When one O2 molecule on free-standing pristine hexagonal bilayer SiO2 (at the transition state for passing through) is calculated with r²SCAN+rVV10, the harmonic wavenumber of the guest with the sheet held still (highest mode) is 1618 cm-1, the harmonic wavenumber of the guest with the sheet held still (2nd highest mode) is 220 cm-1, the harmonic wavenumber of the guest with the sheet held still (3rd highest mode) is 215 cm-1, the harmonic wavenumber of the guest with the sheet held still (4th highest mode) is 194 cm-1 and the harmonic wavenumber of the guest with the sheet held still (5th highest mode) is 191 cm-1. We ran RPBE on P at the coincidence interface between Ru(0001) and β-Si₃N₄(0001) (interfacial solute density of one atom per 1.58 nm², 25:3 surface cells in coincidence at 30°, Si₃N₄ side strained by 2.6% and 2.6%) (remark: not checked against measurements; an idealized interface, with no sites tried inside the Si3N4) and found that its segregation energy from a substitutional site in bulk Ru (negative if bound) (most stable site) is -1.84 eV. When the reaction C3H10NSi* + H2 → C3H11NSi + H* at a full inhibitor layer of hexamethyldisilazane (bound by SiMe3(NHSiMe3) → SiC3H10N* + SiC3H9*; 1.3 per nm²) on clean Mo(110) surface (supercell area of 1.54 nm²) is calculated with r²SCAN+rVV10 (remark: this method missed its lab check on layers' densities and losses; a barrierless path may exist; a higher saddle may lie on the way), the transition-state energy (relative to the separated reactants) is 0.19 eV and the largest barrier from a minimum on the path itself is 1.90 eV. When RhF₆_ad → RhF₅_ad + F_ad on RhSi(011) (MnP-type, Si-terminated, axes b < a < c) is calculated with optB88-vdW//rev-vdW-DF2 (remark: the same calculation in rev-vdW-DF2 missed its lab check; it probably has a faster way to split), the activation barrier from the adsorbed reactant is 0.18 eV and the energy of the transition state relative to the gas-phase reactant is -6.41 eV. We ran HISS on the carbon vacancy (VC) in 4H-SiC (C site with quasi-cubic stacking, spin magnetic moments of 1 μB in the +1 charge state and 0 μB in the 0 charge state, with the 0 state in a metastable atomic configuration) (remark: a lower electronic state was found; such values missed their lab check) and found that its relaxation energy (charge +1, from the geometry of charge 0) is 0.80 eV, its Huang Rhys factor (charge +1, from the geometry of charge 0) is 18, its effective phonon energy (charge +1, along the +1/0 configuration coordinate) is 41 meV, its relaxation energy (charge 0, from the geometry of charge +1) is 0.73 eV, its Huang Rhys factor (charge 0, from the geometry of charge +1) is 16 and its effective phonon energy (charge 0, along the +1/0 configuration coordinate) is 42 meV. When the reaction H* + H* → H2(g) (recombinative desorption) at neighbouring atoms of two dimers in one row (Ge-H and Ge-H) on otherwise clean Si(001)-2×1, with its top three layers of Ge (surface supercell of 2.36 nm²) is calculated with r²SCAN+rVV10 (remark: not checked against measurements; a state with two lone dangling bonds may have a lower, spin-polarized form), the reaction energy (to the separated products) is 0.95 eV and the reaction energy (to the adsorbed products, before desorption) is 1.16 eV. We ran optB88-vdW//rev-vdW-DF2 on the reaction SiHN(CH3)2* → SiN(CH3)2* + H* on Si-terminated tetragonal WSi2(112) (remark: the same calculation in rev-vdW-DF2 missed its lab check; the surface itself rearranges; the barrier may be too low, as DFT didn't follow the whole path) and found that its activation barrier from the adsorbed reactant is 0.84 eV. We ran r²SCAN ΔSCF on r²SCAN+rVV10 geometries on a C atom (bonded to 3 H and Al; one of 2 alike) of intact adsorbed AlHMe2 on β-Si₃N₄ (0001) facet functionalized with NH₂ at 6.0/nm² and NH at 6.0/nm² (areal coverage of 0.67 per square nanometer) (remark: not checked against measurements) and found that its core-level C 1s binding-energy shift (relative to C bonded to 3 H and Al in gaseous AlHMe2) is -2.52 eV, its initial-state part of the C 1s shift (relative to C bonded to 3 H and Al in gaseous AlHMe2) is -1.55 eV and its final-state (screening) part of the C 1s shift (relative to C bonded to 3 H and Al in gaseous AlHMe2) is -0.97 eV. When a Ga atom (neighbours O at 1.83, 1.84, 1.90 and 1.91 Å; nearest metal Zn at 2.97 Å; 2.79 Å from the defect) at interstitial H (charge 0; as H on metal; nearest metals Zn at 1.8 Å, Ga at 1.9 Å, Ga at 2.8 Å, Ga at 2.8 Å and Zn at 3.1 Å) in amorphous In-Ga-Zn oxide (In:Ga:Zn = 1:3:2) is calculated with LAK on r²SCAN geometries (remark: a learned potential made the glass; this form is never the stable one in HSE06), the net s spin on the atom (in its PAW sphere) is -0.003 electrons, the net p spin on the atom (in its PAW sphere) is -0.004 electrons and the net d spin on the atom (in its PAW sphere) is 0.001 electrons. When the reaction Hf(NO3)4 → HfN4O12* (with its ring open) at a full inhibitor layer of butanethiol (bound by BuSH → C4H9S* + ½ H2; 6.1 per nm²), less one molecule per cell, on clean Cu(111) surface (1.48 nm² periodic slab, gas held at 10 Pa) is calculated with transition-state theory on rev-vdW-DF2//r²SCAN+rVV10 (remark: not checked against measurements; from a constrained structure, not a true saddle; the adsorbed precursor is ionized, so this holds only at about one per cell; the inhibitors move aside, over an unknown barrier; the top may be a constrained point on the way into the layer; with estimated vibrations), the log10 of the net rate per site in s⁻¹, ignoring competing reactions (150 °C) is -19.9, the log10 of the net rate per site in s⁻¹, ignoring competing reactions (250 °C) is -16.2 and the log10 of the net rate per site in s⁻¹, ignoring competing reactions (350 °C) is -13.7. When cyclo[CCCHCHCHCH]* → cyclo[CCCCHCHCH]* + H* on Ir(211) is calculated with harmonic transition-state theory on optB88-vdW//rev-vdW-DF2 (remark: the same calculation in rev-vdW-DF2 missed its lab check on barriers), the log10 of the forward rate constant in s⁻¹ (200 °C) is 3.4, the log10 of the forward rate constant in s⁻¹ (300 °C) is 5.2, the log10 of the forward rate constant in s⁻¹ (400 °C) is 6.4 and the log10 of the backward rate constant in s⁻¹ (300 °C, per site at unit coverages) is 2.4. We ran ωB97M-V//PBE0-D3(BJ) on the gas-phase reaction WI2 → WI + I and found that its bond dissociation enthalpy at 298 K is 293.7 kJ/mol, its Gibbs energy of reaction at 298 K and 1 bar is 261 kJ/mol, its Gibbs energy of reaction at 500 K and 1 bar is 237 kJ/mol and its Gibbs energy of reaction at 700 K and 1 bar is 213 kJ/mol. We ran DFT (r2SCAN) on an In atom (bonded to 4 O; 3.15 Å from the defect) at interstitial H (charge -1; as H on metal; nearest metals In at 1.8 Å, In at 1.8 Å, Ga at 2.7 Å, Ga at 3.1 Å and In at 3.2 Å) in amorphous InGaZnO4 (remark: such values missed their lab check, which had only other elements; a learned potential made the glass; usually not the lowest form at this charge) and found that its quadrupole coupling C_Q of ¹¹⁵In is -165 MHz and its field-gradient asymmetry η is 0.54. We ran r²SCAN ΔSCF on r²SCAN+rVV10 geometries on an F atom (bonded to 3 Zr of the surface) of reacted F2 (split into 2 × F (on Zr)) on bare (1̄11) surface of monoclinic ZrO₂ (areal coverage of 0.75 per square nanometer) (remark: its lab check passed, but had no case like this; other products may be lower) and found that its core-level F 1s binding energy (from the vacuum level of the adsorbate-free surface, calibrated to one measured line) is 690.34 eV. We ran DFT (r2SCAN) on an O atom (bonded to 1 Ga and 3 Zn; 2.62 Å from the defect) at an O vacancy holding one H (charge -1; as H on metal; the missing O was bonded to 4 Zn; nearest metals Zn at 1.4 Å, Zn at 1.6 Å, Zn at 1.8 Å, Zn at 2.2 Å and Zn at 3.6 Å) in amorphous gallium zinc oxide with an atomic Ga:Zn ratio of 1:5 (remark: not checked against measurements; a learned potential made the glass; metals trap two of the electrons, and in HSE06 such forms are almost never as stable as charge +1; without the cell's charged background, about 0.2 eV higher per unit of positive charge; with the core hole its sign may differ) and found that its initial-state O 1s binding-energy shift (relative to its element's mean in the defect-free film) is 0.44 eV and its initial-state O 1s binding-energy shift (relative to the same atom without the defect) is 0.28 eV. When a freestanding Hf₀.₅Zr₀.₅O₂ membrane with (110) faces and 10 cation layers, derived from the polar oIII polymorph (Pca2_1) (adsorbate-free, polar along c, Hf and Zr ordered in alternate layers) is calculated with r²SCAN+rVV10 (remark: not checked against measurements; the k-mesh can miss a band edge), the ionisation energy (mean of both faces) is 5.83 eV, the electron affinity (mean of both faces) is 1.82 eV and the computed band gap (counting any surface states) is 4.0 eV. When lone Ta atom on a free-standing 1H-MoS₂ sheet, one layer thick, with Re substituting for one Mo is calculated with RPBE on r²SCAN+rVV10 geometries (remark: not checked against measurements), the barrier to pass through the sheet from where it lands is 3.05 eV. When HfBr₄ on a Si(100)-(2×1) slab whose dimers each hold one OH and one H, with all OH on the same side of the row (molecular adsorption, coverage 0.85 nm⁻²) is calculated with ωB97M-V//r²SCAN+rVV10 (remark: not checked against measurements), the adsorption energy (negative if bound) is -1.35 eV. We ran r²SCAN+rVV10 on a 4-atom Co cluster on graphene (lowest flat-lying form) and found that its shortest Co-Co distance within the cluster is 2.29 Å, its shortest distance to a surface C atom is 2.08 Å, its net Bader charge on the cluster is 1.13 e, its net Hirshfeld spin moment on the cluster is 7.4 μB and its adhesion energy against the free cluster frozen in this shape (positive if bound) is 0.80 eV. When the conversion of adsorbed TiCl₄ and adsorbed SiCl₃ into adsorbed TiCl₃ and adsorbed SiCl₄ on Si-terminated C54-TiSi₂(111) is calculated with RPBE//rev-vdW-DF2 (remark: this method puts whole depositions too far uphill), the reaction energy (each species adsorbed separately) is -0.17 eV. When a Ga dangling bond (backed by three N) with Si in place of the Ga near the interface of Al2SiO5 on GaN(0001) (0.8 Å from the Al₂SiO₅/Ga-face GaN(0001) interface (interface 1), on the GaN side) is calculated with DFT (r2SCAN) (remark: one site in one model; shallow levels aren't counted), the stable charge with the Fermi level at the VBM of GaN is 2 e and the stable charge with the Fermi level at the CBM of GaN is 0.00 e. When an In atom (bonded to 5 O; 3.22 Å from the defect) at an O vacancy holding two H (charge 0; as two H on metals; the missing O was bonded to 4 In; nearest metals In at 2.3 Å, In at 2.6 Å, In at 2.6 Å, In at 2.8 Å and Zn at 3.0 Å) in amorphous indium zinc oxide with an atomic In:Zn ratio of 1:2 is calculated with LAK on r²SCAN geometries (remark: such values missed their lab check, which had only other elements; a learned potential made the glass), the quadrupole coupling C_Q of ¹¹⁵In is -281 MHz. We ran r²SCAN with spin–orbit coupling on HfSb (Cmcm) (r2SCAN structure, axes a < b < c) and found that its ballistic conductance per area (across the (001) plane) is 0.222 ×10¹⁵ S/m², its ballistic conductance per area (across the (100) plane) is 0.279 ×10¹⁵ S/m², its ballistic conductance per area (across the (010) plane) is 0.243 ×10¹⁵ S/m², its ballistic conductance per area (across the (110) plane) is 0.271 ×10¹⁵ S/m², its ballistic conductance per area (across the (101) plane) is 0.273 ×10¹⁵ S/m² and its ballistic conductance per area (across the (011) plane) is 0.239 ×10¹⁵ S/m². In experiments on Ni2Si (Pnma), the work function is 4.94 eV. When the Ni₂Si(1 0 1) surface (Pnma, No. 62) (outer planes as cut: Si/Ni/Ni/Ni at depths of 0.0/0.3/0.6/0.7 Å, axes: 5.0 × 3.7 × 7.0 Å) is calculated with RPBE//rev-vdW-DF2 (remark: not checked against measurements), the work function is 4.8 eV. When the gas-phase reaction BH2OC(CF3)(CHC(CF3)(O)) → BOC(CF3)(CHC(CF3)(O)) + H2 is calculated with CCSD(T)//PBE0-D3(BJ) (remark: not checked against measurements), the reaction enthalpy at 298 K is 212.5 kJ/mol. When the gas-phase reaction BiCl2(NMe2) → BiCl2 + NMe2 is calculated with r²SCAN-D4//PBE0-D3(BJ) (remark: not checked against measurements), the bond dissociation enthalpy at 298 K is 169.9 kJ/mol. When H-decorated O vacancy near the interface of amorphous Al₂O₃ on amorphous InGaZnO₄ (in the amorphous InGaZnO₄, 1.5 Å away from interface 1) is calculated with HISS (remark: one site in one model; a nearby site is lower; a lower state of another sort isn't counted; a lower structure may be missing; the passivant doesn't stay bonded at the defect; not checked against measurements), the passivation reaction energy (negative if exothermic) exchanging atoms with H2 molecules (Fermi level at mid-gap of amorphous InGaZnO4) is -2.36 eV. We ran r²SCAN+rVV10 on the reaction HCl(g) → HCl(surface, split or whole) on initially bare MgO(100) surface at HCl coverage of 2.8 nm⁻² (cell area 1.41 nm²) (remark: not checked against measurements; a rebuilt layer, which a real surface needn't reach) and found that its mean reaction energy (from zero up to this coverage) is -1.44 eV and its mean reaction energy (from 0.7 per nm² up to this coverage) is -1.47 eV. When a Br atom (bonded to 3 Co of the surface) of reacted HBr (split into Br (on Co) and H (on Co)) on bare Co(0001) (coverage 1.19 per nm²) is calculated with PBEsol ΔSCF on r²SCAN+rVV10 geometries (remark: other products may be lower), the core-level Br 3d5/2 binding energy (from the Fermi level, calibrated to one measured line) is 69.08 eV. We ran rev-vdW-DF2//r²SCAN+rVV10 on the etch step *Ag + *Br → AgBr(g) (the Ag is an adatom, and takes Br from the terrace) on Ag(111) + 0.9 Br nm⁻² (terrace) (cell area 1.15 nm²) (remark: not checked against measurements) and found that its reaction energy (to the separated products) is 2.06 eV, its reaction energy (to the adsorbed products, before desorption) is 0.01 eV and its desorption energy of the gaseous product is 2.06 eV. We ran CCSD(T)//ωB97X-D3(BJ) on the gas-phase dissociative electron attachment e⁻ + SnCl3(NH2) → SnCl3⁻ + NH2 (remark: not checked against measurements) and found that its thermochemical threshold energy at 0 K is -1.02 eV. We ran rev-vdW-DF2 on r²SCAN+rVV10 geometries on the reaction Si-CH3 + CH3OH → Si-OCH3 + CH4 of one molecule with one Si-CH3 bond in organosilica glass (SiCOH) with Si:CH3 = 3:2 (model composition Si₂₇C₁₈O₄₅H₅₄) (single site chosen for a low-energy transition state: bond length 1.83 Å, Si under attack with 3 O and 1 C neighbors, departing C with 3 H and 1 Si neighbors and angles to the bond of 111°, 111° and 111°) (remark: the same calculation in r2SCAN+rVV10 missed its lab check on reaction energies; the glass is a bond-switching model) and found that its reaction energy (from the free gas and the empty glass, with the by-product removed to the gas, negative if favourable) is -1.12 eV.